Calculated properties

BaSb (P-6m2) by DFT (LDA) -> formation energy -0.99 eV per atom